Calculated properties

Q: What does B3LYP give for Cs2SnI4Cl2 (I4/mmm) (remark: doubtful: it includes the strain energy of another functional's geometry)?
A: The energy of mixing from Cs2SnI6 and Cs2SnCl6 in the Fm-3m structure is 14.48 meV/atom.